Formula & System & Theory & Remark & Result \\
\hline
hydroxylated monoclinic ZrO2(-111), with 4.5 bridging OH per nm² & reaction O-H* + Zr(NMe2)4 → O-Zr(NMe2)3* + HNMe2 (Zr(NMe2)4 = tetrakis(dimethylamido)zirconium), 1.33 nm² cell & rev-vdW-DF2//r2SCAN+rVV10 & r2SCAN+rVV10 missed its lab check on barriers; a lower path may exist & ΔE$_{TS}$ (vs. separated reactants) -2.00 eV \\
native oxide of molybdenum, modeled as amorphous MoO$_3$ with 4.1 OH per nm² & reaction O-[C3H9Si]* + MoO2Cl2 → O-MoOCl2(O[C3H9Si])* at a full inhibitor layer of (dimethylamino)trimethylsilane (bound by SiMe3(NMe2) + H* → SiC3H9* + C2H7N; 2.7 per nm²), less one molecule per cell,, slab cell with a surface area of 1.46 nm² & rev-vdW-DF2//r2SCAN+rVV10 & not checked against measurements; from a constrained structure, not a true saddle; one patch of a glass that a learned potential made & ΔE$_{TS}$ (vs. separated reactants) 1.53 eV; barrier height measured from the adsorbed state 2.27 eV \\
wurtzite-phase ZnO(0001) ALD starting surface with 5.6 bridging hydroxyls (OH) per nm² & reaction O-H* + GaMe3 → O-GaMe2* + CH4 (first ligand exchange), lateral cell area of 1.08 nm² & RPBE//r2SCAN+rVV10 & r2SCAN+rVV10 missed its lab check on barriers; the polar slab has an unscreened field & relative energy of the transition state (zero = separated reactants) 0.61 eV; backward barrier from the adsorbed products 1.47 eV \\
amorphous SiO2 with 4.1 OH per nm² & reaction O-H* + RuCpEt(CO)2 → O-RuEt(CO)2* + CpH (RuCpEt(CO)2 = dicarbonyl(cyclopentadienyl)(ethyl)ruthenium) at a full inhibitor layer of (dimethylamino)trimethylsilane (bound by SiMe3(NMe2) + H* → SiC3H9* + C2H7N; 2.8 per nm²), 1.45 nm² cell & ωB97M-V//r2SCAN+rVV10 & not checked against measurements; a higher saddle may lie on the way; an unconfirmed saddle; one patch of a glass that a learned potential made; the slab has a lower form & ΔE$_{TS}$ (vs. separated reactants) 2.51 eV; barrier height measured from the adsorbed state 3.22 eV; E$_{TS}$(inhibited) − E$_{TS}$(uninhibited), each at its best site 1.92 eV \\
clean (001) surface of silicon with 2×1 periodicity & reaction H2O(g) → OH* + H* (dissociative adsorption) at the two atoms of one dimer (bare Ge and bare Ge), lateral cell area of 2.36 nm² & r2SCAN+rVV10 & this method missed its lab check on barriers & relative energy of the transition state (zero = separated reactants) 0.12 eV; barrier for the reverse reaction 1.44 eV \\
clean ruthenium (0001) surface & reaction [C4H9S]* + HfI4 → I* + [C4H9S]HfI3 at a full inhibitor layer of butanethiol (bound by BuSH → C4H9S* + ½ H2; 5.7 per nm²), less one molecule per cell,, slab cell with a surface area of 1.57 nm² & optB88-vdW//r2SCAN+rVV10 & not checked against measurements; a lower path may exist; from a constrained structure, not a true saddle; the top may be a constrained point on the way into the layer & ΔE$_{TS}$ (vs. separated reactants) 1.06 eV \\
amorphous HfO2 with 6.7 OH per nm² & reaction O-H* + Hf(NEtMe)4 → O-Hf(NEtMe)3* + HNEtMe (Hf(NEtMe)4 = tetrakis(ethylmethylamido)hafnium) at a full inhibitor layer of bis(dimethylamino)dimethylsilane (bound by SiMe2(NMe2)2 + H* → SiC4H12N* + C2H7N; 1.7 per nm²), less one molecule per cell,, 1.19 nm² cell & r2SCAN+rVV10 & not checked against measurements; one patch of a glass that a learned potential made; other bonds change too & ΔE$_{TS}$ (vs. separated reactants) -1.47 eV; E$_{TS}$(inhibited) − E$_{TS}$(uninhibited), each at its best site 0.69 eV; E(adsorbed products) − E(separated reactants) -1.49 eV; ΔE, separated reactants → separated products -2.46 eV \\
OH-terminated amorphous Al$_2$O$_3$ (7.2 OH nm⁻²) & reaction MoCl5 → MoCl4* + Cl* at a full inhibitor layer of hexafluoroacetylacetone (enol) (bound by Hhfac + OH* → C5HO2F6* + H2O; 2.7 per nm²), less one molecule per cell,, slab cell with a surface area of 1.11 nm² & rev-vdW-DF2//r2SCAN+rVV10 & not checked against measurements; one patch of a glass that a learned potential made; the slab has a lower form & ΔE$_{TS}$ (vs. separated reactants) -0.07 eV; barrier height measured from the adsorbed state 0.50 eV; E$_{TS}$(inhibited) − E$_{TS}$(uninhibited), each at its best site 1.34 eV \\
amorphous SiO$_2$ with one OH group per six Si atoms (Si$_{36}$O$_{75}$H$_6$ model) & reaction Si-OH + H2O → Si-OH + H2O of one molecule with one Si-OH bond, at a 1.61 Å scissile bond chosen as representative, where the attacked silicon has 4 O ligands and the leaving oxygen binds 1 H and 1 Si at 127° to the bond & r2SCAN+rVV10 & barely checked against measurements; the glass is a bond-switching model; probably about 0.2 eV too low, to judge by coupled cluster on molecules & energy of the activated complex relative to the free gas and the bare glass 0.93 eV; barrier to reaction from the molecule's energetically most favourable state beside the bond 1.49 eV \\
clean molybdenum (110) surface & reaction [C4H9S]* + MoCl5 → Cl* + [C4H9S]MoCl4* at a full inhibitor layer of butanethiol (bound by BuSH → C4H9S* + ½ H2; 5.9 per nm²), slab cell with a surface area of 1.54 nm² & optB88-vdW//r2SCAN+rVV10 & not checked against measurements; from a constrained structure, not a true saddle; the top may be a constrained point on the way into the layer & ΔE$_{TS}$ (vs. separated reactants) 1.51 eV \\
β-Si3N4(0001) with 6.0 OH and 6.0 NH per nm² & reaction N-H* + HfCl4 → N-HfCl3* + HCl, 1.50 nm² cell & HSE06-D3(BJ)//r2SCAN+rVV10 & r2SCAN+rVV10 missed its lab check on barriers; a higher saddle may lie on the way; a lower path may exist; other bonds change too; the slab has a lower form & ΔE$_{TS}$ (vs. separated reactants) 1.03 eV \\
OH-covered wurtzite CoO(0001) (5.7 bridging OH/nm²) as a model for the native oxide on Co & reaction [C6H5N]H* + MoCl5 → [C6H5N]MoCl4* + HCl at a full inhibitor layer of aniline (bound by aniline + OH* → C6H6N* + H2O; 3.6 per nm²), slab cell with a surface area of 1.40 nm² & rev-vdW-DF2//r2SCAN+rVV10 & not checked against measurements; from a constrained structure, not a true saddle; its electronic state is in doubt; this method nearly closes the oxide's gap & ΔE$_{TS}$ (vs. separated reactants) -0.85 eV \\
organosilicate glass (SiCOH) with two methyl groups to three Si (modelled as Si27C18O45H54) & reaction Si-CH3 + H2S → Si-SH + CH4 of one molecule with one Si-CH3 bond, at one 1.84 Å bond picked for a low product, with the attacked Si bonded to 3 O and 1 C, and the leaving C to 3 H and 1 Si at angles of 110°, 111° and 111° to the bond & r2SCAN on r2SCAN+rVV10 geometries & barely checked against measurements; the glass is a bond-switching model; probably about 0.2 eV too low, to judge by coupled cluster on molecules & energy of the activated complex relative to the free gas and the bare glass 2.79 eV; barrier to reaction from the molecule's energetically most favourable state beside the bond 2.92 eV \\
vitreous Zn$_2$SiO$_4$ & reaction Si-O + H2O → Si-OH + H-O of one molecule with one Si-O bond, at a 1.66 Å scissile bond chosen as representative, where the attacked silicon has 4 O ligands and the leaving oxygen binds 2 Si and 1 Zn at 120° and 121° to the bond & r2SCAN+rVV10 & barely checked against measurements; a learned potential made the glass; other bonds change too; probably about 0.2 eV too low, to judge by coupled cluster on molecules; the search is unsure in glasses with a metal; the highest of 2 saddles; includes a lasting rearrangement of the glass & energy of the activated complex relative to the free gas and the bare glass 1.41 eV \\
H/Si(100)-(2×1) at one H per dimer atom & reaction [C4H10O3P]* + Ru(tmm)(CO)3 → [C4H10O3P]Ru(tmm)(CO)2* + CO (Ru(tmm)(CO)3 = tricarbonyl(trimethylenemethane)ruthenium) at a full inhibitor layer of butylphosphonic acid (bound by BuPO3H2 + H* → PC4H10O3* + H2; 5.1 per nm²), less one molecule per cell,, slab cell with a surface area of 1.18 nm² & r2SCAN+rVV10 & not checked against measurements; from a constrained structure, not a true saddle & ΔE$_{TS}$ (vs. separated reactants) 1.79 eV; barrier height measured from the adsorbed state 2.41 eV \\
TiN(111) + 1 ML O (next-layer N sites) + 1/3 ML H (on O) & reaction O-H* + MoCl5 → O-MoCl4* + HCl, slab cell with a surface area of 0.93 nm² & r2SCAN+rVV10 & this method missed its lab check on barriers; the saddle may be that of another motion & ΔE$_{TS}$ (vs. separated reactants) -1.33 eV \\